| formula | symmetry | system | functional | remark | result |
|---|---|---|---|---|---|
| monoclinic hafnium oxide | - | Rh at the Hf position (Rh_Hf), charge +2, spin 3/2, about C1 symmetry, nucleus: O with 1 Rh at 1.90 Å and 2 Hf at 2.11 to 2.17 Å, 1.9 Å from the atom with the most spin | r²SCAN on HSE06 geometries | a lower, rearranged state exists; in a test radical the isotropic part was over 25% off the all-electron value | isotropic part of the ¹⁷O hyperfine tensor -6.94 MHz; ¹⁷O anisotropic hfi parameter (A∥ − a)/2 -8.33 MHz |
| monoclinic ZrO2 | P21/c | Al on Zr's site next to F on O's site, charge +1, spin 1/2, on the O site with 3 Zr at a mean 2.09 Å, about C1 symmetry, nucleus: O with 3 Zr at 2.05 to 2.17 Å, 2.74 Å from the atom with the most spin | r²SCAN on HSE06 geometries | a lower, rearranged state exists; in a test radical the isotropic part was over 25% off the all-electron value | isotropic part of the ¹⁷O hyperfine tensor -9.73 MHz; ¹⁷O anisotropic hfi parameter (A∥ − a)/2 -10.1 MHz |
| alpha-quartz silica | - | O self-interstitial neighboring Zr at the Si position (Oᵢ–Zr_Si), charge +1, spin 1/2, about C1 symmetry, nucleus: O with 1 O at 1.31 Å and 1 Zr at 2.32 Å, part of the defect and with the most spin | DD-PBE0 on HSE06 geometries | - | isotropic part of the ¹⁷O hyperfine tensor -67.8 MHz; ¹⁷O anisotropic hfi parameter (A∥ − a)/2 -117 MHz; nuclear quadrupole coupling constant of ¹⁷O 17.7 MHz; integrated spin magnetization in the atom's Voronoi volume 0.681 electrons |
| HfZrO4 | Pc | Mg on Hf's site next to a vacancy of O, polar orthorhombic phase, Hf and Zr in alternate (001) planes, charge +1, spin 1/2, on the O site with 2 Hf and 1 Zr at a mean 2.11 Å, about C1 symmetry, nucleus: O with 2 Zr at 2.03 to 2.29 Å and 1 Hf at 2.11 Å, 2.55 Å from the atom with the most spin | PBEsol on HSE06 geometries | this charge is never the stable one | isotropic part of the ¹⁷O hyperfine tensor -10.4 MHz; ¹⁷O anisotropic hfi parameter (A∥ − a)/2 -23.2 MHz; nuclear quadrupole coupling constant of ¹⁷O 1.92 MHz; integrated spin magnetization in the atom's Voronoi volume 0.148 electrons |